## orthorhombic Li8SiGeO8 [Amm2]
LDA results
remark: doubtful: it includes the strain energy of another functional's geometry
enthalpy of mixing ΔH_mix from the Cmcm end members Li4GeO4 and Li4SiO4: 1.160 meV per atom